Formula & Symmetry & Method & Result \\
\hline
Pu4Al4O11 & #6 & r2SCAN & closest Al–O contact distance 1.86 Å; closest Pu–O contact distance 2.44 Å \\
RuMgLa & #12 & r2SCAN & smallest ruthenium–ruthenium separation d_min 2.52 Å; closest La–Ru contact distance 2.53 Å; closest Mg–Ru contact distance 2.83 Å \\
Sn4Cu9Sr & #140 & r2SCAN & smallest copper–copper separation d_min 2.53 Å; closest Cu–Sn contact distance 2.60 Å; closest Sr–Sn contact distance 3.51 Å \\
TcCuCa2O6 & #14 & r2SCAN+U & closest Tc–O contact distance 1.85 Å; closest Cu–O contact distance 1.94 Å; closest Ca–O contact distance 2.31 Å \\